InGaZnO<sub>4</sub> quenched into the amorphous state at 3 K ps⁻¹, O atom (bonded to 3 In and 1 Ga; to 2 In and 1 Ga without the defect; 2.58 Å from the defect) at an O vacancy holding one H (charge +1; as H on metal; the missing O was bonded to 2 Ga and 1 Zn; nearest metals Ga at 1.8 Å, Ga at 2.0 Å, Zn at 2.7 Å, Zn at 2.9 Å and Zn at 3.2 Å); HSE06 on r2SCAN geometries (remark: such values missed their lab check; a learned potential made the glass); C_Q (e²qQ/h) of ¹⁷O: 3.48 MHz